DFT results

| Crystal | System | Functional | Remark | Result |
|---|---|---|---|---|
| amorphous InGaZnO4 of low density (5.24 g/cm³) | O atom (bonded to 3 In; 3.99 Å from the defect) at interstitial H (charge +1; as a hydroxyl; nearest metals In at 2.8 Å, Zn at 2.9 Å, In at 3.0 Å, Zn at 3.0 Å and In at 3.1 Å) | LAK on r2SCAN geometries | such values missed their lab check; a learned potential made the glass; includes a lasting rearrangement of the glass | oxygen-17 quadrupolar coupling C_Q 3.84 MHz |
| amorphous In-Zn oxide (In:Zn = 1:1) | O atom (bonded to 3 In and 1 Zn; 3.09 Å from the defect) at an O vacancy holding one H (charge +1; as H on metal; the missing O was bonded to 3 In and 1 Zn; nearest metals Zn at 2.0 Å, In at 2.2 Å, In at 2.2 Å, In at 2.7 Å and Zn at 3.3 Å) | r²SCAN | such values missed their lab check; a learned potential made the glass | oxygen-17 quadrupolar coupling C_Q 3.57 MHz; quadrupolar asymmetry parameter η_Q 0.63 |
| amorphous Ga-Zn-O with Ga:Zn = 1:1 | O atom (bonded to 2 Ga and 1 Zn; 3.28 Å from the defect) at an O vacancy holding one H (charge +1; as H on metal; the missing O was bonded to 2 Ga and 2 Zn; nearest metals Zn at 1.6 Å, Zn at 1.9 Å, Ga at 3.1 Å, Zn at 3.1 Å and Ga at 3.2 Å) | LAK on r2SCAN geometries | such values missed their lab check; a learned potential made the glass; includes a lasting rearrangement of the glass | oxygen-17 quadrupolar coupling C_Q 6.24 MHz |
| In-Ga-Zn oxide (amorphous, 3:1:2 metal atomic ratio) | O atom (bonded to 1 In, 1 Ga and 2 Zn; 2.66 Å from the defect) at interstitial H (charge +1; as a hydroxyl; nearest metals In at 2.6 Å, In at 2.6 Å, In at 2.7 Å, Ga at 2.8 Å and Ga at 2.9 Å) | HSE06 on r2SCAN geometries | such values missed their lab check; a learned potential made the glass | oxygen-17 quadrupolar coupling C_Q 2.51 MHz |
| amorphous In-Ga-Zn oxide (In:Ga:Zn = 2:1:2) | O atom (bonded to 1 Ga and 3 Zn; 2.94 Å from the defect) at interstitial H (charge -1; as H on metal; nearest metals Zn at 1.5 Å, Zn at 1.9 Å, Zn at 2.3 Å, In at 2.7 Å and Zn at 3.3 Å) | LAK on r2SCAN geometries | such values missed their lab check; a learned potential made the glass; usually not the lowest form at this charge; includes a lasting rearrangement of the glass | oxygen-17 quadrupolar coupling C_Q -2.66 MHz |
| amorphous In-Ga-Zn oxide (In:Ga:Zn = 2:1:1) | O atom (bonded to 2 In, 1 Ga and 1 Zn; 3.46 Å from the defect) at an O vacancy holding one H (charge +1; as H on metal; the missing O was bonded to 2 In and 2 Zn; nearest metals Zn at 2.0 Å, In at 2.2 Å, In at 2.2 Å, Zn at 2.5 Å and Zn at 3.5 Å) | LAK on r2SCAN geometries | such values missed their lab check; a learned potential made the glass | oxygen-17 quadrupolar coupling C_Q -3.40 MHz |
| In-Ga-Zn oxide (amorphous, 1:1:2 metal atomic ratio) | O atom (bonded to 1 In, 1 Ga and 1 Zn; to 2 In, 1 Ga and 1 Zn without the defect; 2.63 Å from the defect) at an O vacancy holding one H (charge -1; as H on metal; the missing O was bonded to 1 In, 1 Ga and 2 Zn; nearest metals In at 1.7 Å, In at 2.1 Å, Zn at 2.2 Å, Ga at 2.7 Å and Zn at 3.2 Å) | r²SCAN | such values missed their lab check; a learned potential made the glass; metals trap two of the electrons, and in HSE06 such forms are almost never as stable as charge +1; includes a lasting rearrangement of the glass; the sign means little, as η is near 1 | oxygen-17 quadrupolar coupling C_Q 3.44 MHz; quadrupolar asymmetry parameter η_Q 0.91 |
| In-Ga-Zn oxide (amorphous, 4:2:3 metal atomic ratio) | O atom (bonded to 2 In, 1 Ga and 1 Zn; 2.70 Å from the defect) at interstitial H (charge -1; as H on metal; nearest metals In at 2.0 Å, In at 2.0 Å, In at 2.3 Å, Zn at 3.0 Å and Zn at 3.0 Å) | LAK on r2SCAN geometries | such values missed their lab check; a learned potential made the glass; usually not the lowest form at this charge; includes a lasting rearrangement of the glass | oxygen-17 quadrupolar coupling C_Q -1.89 MHz |
| amorphous In-Ga-Zn oxide (In:Ga:Zn = 5:1:3) | O atom (of a hydroxyl; neighbours Zn at 2.03 Å (which has 4 O), Zn at 2.08 Å (4 O), In at 2.28 Å (6 O); H at 0.996 Å; 1.0 Å from the defect) at interstitial H (charge +1; as a hydroxyl; nearest metals Zn at 2.3 Å, Zn at 2.6 Å, In at 2.6 Å, In at 2.6 Å and Ga at 2.8 Å) | r²SCAN | such values missed their lab check; a learned potential made the glass | oxygen-17 quadrupolar coupling C_Q -4.15 MHz; quadrupolar asymmetry parameter η_Q 0.39 |
| amorphous In-Ga-Zn oxide (In:Ga:Zn = 4:1:1) | O atom (bonded to 3 In and 1 Zn; 3.97 Å from the defect) at an O vacancy (charge +2; the missing O was bonded to 2 In, 1 Ga and 1 Zn; nearest metals Ga at 2.3 Å, In at 2.3 Å, In at 2.5 Å, Zn at 2.7 Å and In at 3.6 Å) | r²SCAN | such values missed their lab check; a learned potential made the glass; includes a lasting rearrangement of the glass | oxygen-17 quadrupolar coupling C_Q 1.41 MHz; quadrupolar asymmetry parameter η_Q 0.39 |
| amorphous Ga-Zn-O with Ga:Zn = 1:2 | O atom (bonded to 2 Ga and 1 Zn; 3.84 Å from the defect) at an O vacancy (charge +2; the missing O was bonded to 4 Zn; nearest metals Zn at 2.2 Å, Zn at 2.6 Å, Zn at 3.0 Å, Ga at 3.1 Å and Zn at 3.2 Å) | LAK on r2SCAN geometries | such values missed their lab check; a learned potential made the glass | oxygen-17 quadrupolar coupling C_Q 4.72 MHz |
| amorphous Ga-Zn-O with Ga:Zn = 2:1 | O atom (bonded to 1 Ga and 2 Zn at 1.80 to 1.93 Å) (the 3rd highest in coupling of 3 such), defect-free, quenched sample 2 | r2SCAN with semicore states | such values missed their lab check; a learned potential made the glass | oxygen-17 quadrupolar coupling C_Q 5.11 MHz |
| amorphous In-Zn-O with In:Zn = 2:1 | O atom (bonded to 3 In and 1 Zn; to 2 In and 2 Zn without the defect; 3.01 Å from the defect) at interstitial H (charge -1; as a hydroxyl; nearest metals Zn at 2.3 Å, Zn at 2.5 Å, In at 2.7 Å, In at 2.9 Å and In at 2.9 Å) | LAK on r2SCAN geometries | such values missed their lab check; a learned potential made the glass; it may ionize in a larger cell; metals trap two of the electrons, and in HSE06 such forms are almost never as stable as charge +1; includes a lasting rearrangement of the glass | oxygen-17 quadrupolar coupling C_Q -2.61 MHz |
| In-Ga-Zn oxide (amorphous, 10:1:1 metal atomic ratio) | O atom (bonded to 2 In, 1 Ga and 1 Zn; 3.53 Å from the defect) at interstitial H (charge +1; as a hydroxyl; nearest metals Ga at 2.4 Å, In at 2.6 Å, In at 2.9 Å, In at 3.1 Å and In at 3.3 Å) | LAK on r2SCAN geometries | such values missed their lab check; a learned potential made the glass; includes a lasting rearrangement of the glass | oxygen-17 quadrupolar coupling C_Q 2.39 MHz |
| amorphous In-Zn-O with In:Zn = 1:3 | O atom (bonded to 4 Zn; to 3 Zn without the defect; 3.12 Å from the defect) at interstitial H (charge +1; as a hydroxyl; nearest metals Zn at 2.3 Å, In at 2.5 Å, Zn at 2.7 Å, Zn at 2.7 Å and Zn at 2.8 Å) | HSE06 on r2SCAN geometries | such values missed their lab check; a learned potential made the glass; includes a lasting rearrangement of the glass | oxygen-17 quadrupolar coupling C_Q -1.96 MHz |
| amorphous Ga-Zn-O with Ga:Zn = 1:5 | O atom (bonded to 4 Zn; 2.87 Å from the defect) (the lower in coupling of 2 such) at an O vacancy holding two H (charge +2; as one H on metal and a hydroxyl; the missing O was bonded to 2 Ga and 1 Zn; nearest metals Ga at 1.4 Å, Zn at 1.9 Å, Ga at 2.3 Å, Zn at 3.6 Å and Zn at 3.6 Å) | r²SCAN | such values missed their lab check; a learned potential made the glass; includes a lasting rearrangement of the glass; the sign means little, as η is near 1 | oxygen-17 quadrupolar coupling C_Q -1.82 MHz; quadrupolar asymmetry parameter η_Q 1 |
| amorphous In-Ga-Zn oxide (In:Ga:Zn = 3:1:1) | O atom (bonded to 3 In; to 4 In without the defect; 2.96 Å from the defect) at an O vacancy (charge 0; the missing O was bonded to 1 In and 3 Zn; nearest metals In at 1.2 Å, Zn at 2.0 Å, Zn at 2.4 Å, Zn at 2.8 Å and Zn at 3.3 Å) | LAK on r2SCAN geometries | such values missed their lab check; a learned potential made the glass | oxygen-17 quadrupolar coupling C_Q -2.88 MHz |
| In-Ga-Zn oxide (amorphous, 2:2:1 metal atomic ratio) | O atom (bonded to 2 In, 1 Ga and 1 Zn at 1.84 to 2.60 Å), defect-free, quenched sample 3 | r²SCAN | such values missed their lab check; a learned potential made the glass | oxygen-17 quadrupolar coupling C_Q -3.98 MHz; quadrupolar asymmetry parameter η_Q 0.54 |
| amorphous Ga-Zn-O with Ga:Zn = 5:1 | O atom (bonded to 2 Ga and 1 Zn; 3.13 Å from the defect) at interstitial H (charge -1; as a hydroxyl; nearest metals Ga at 2.5 Å, Ga at 2.6 Å, Ga at 2.6 Å, Ga at 2.7 Å and Ga at 2.8 Å) | LAK on r2SCAN geometries | such values missed their lab check; a learned potential made the glass; metals trap two of the electrons, and in HSE06 such forms are almost never as stable as charge +1 | oxygen-17 quadrupolar coupling C_Q 4.79 MHz |
| amorphous In-Ga-Zn oxide (In:Ga:Zn = 1:1:4) | O atom (bonded to 1 Ga and 2 Zn; 2.07 Å from the defect) at interstitial H (charge +1; as a hydroxyl; nearest metals Zn at 2.5 Å, Zn at 2.5 Å, In at 2.6 Å, Zn at 2.7 Å and In at 2.7 Å) | r²SCAN | such values missed their lab check; a learned potential made the glass; includes a lasting rearrangement of the glass | oxygen-17 quadrupolar coupling C_Q 3.85 MHz; quadrupolar asymmetry parameter η_Q 0.64 |
| amorphous In-Ga oxide (In:Ga = 1:2) | O atom (bonded to 2 In and 1 Ga; 3.83 Å from the defect) at interstitial H (charge -1; as H on metal; nearest metals Ga at 1.8 Å, In at 1.9 Å, In at 2.7 Å, Ga at 2.9 Å and Ga at 3.4 Å) | LAK on r2SCAN geometries | such values missed their lab check; a learned potential made the glass; usually not the lowest form at this charge | oxygen-17 quadrupolar coupling C_Q 5.38 MHz |
| amorphous Ga2O3 | O atom (bonded to 2 Ga; 3.08 Å from the defect) at an O vacancy (charge +2; the missing O was bonded to 4 Ga; nearest metals Ga at 2.1 Å, Ga at 2.2 Å, Ga at 2.3 Å, Ga at 2.4 Å and Ga at 3.3 Å) | r²SCAN | such values missed their lab check; a learned potential made the glass | oxygen-17 quadrupolar coupling C_Q 4.86 MHz; quadrupolar asymmetry parameter η_Q 0.84 |
| amorphous In-Zn-O with In:Zn = 5:1 | O atom (bonded to 3 In and 1 Zn; to 4 In without the defect; 3.13 Å from the defect) at an O vacancy holding one H (charge +1; as H on metal; the missing O was bonded to 4 In; nearest metals In at 2.0 Å, In at 2.2 Å, In at 2.8 Å, In at 3.0 Å and In at 3.6 Å) | HSE06 on r2SCAN geometries | such values missed their lab check; a learned potential made the glass; the sign means little, as η is near 1 | oxygen-17 quadrupolar coupling C_Q 3.98 MHz |
| In-Ga-Zn oxide (amorphous, 1:2:1 metal atomic ratio) | O atom (bonded to 1 In and 2 Ga at 1.81 to 2.38 Å), defect-free, quenched sample 3 | HSE06 on r2SCAN geometries | such values missed their lab check; a learned potential made the glass | oxygen-17 quadrupolar coupling C_Q 5.93 MHz |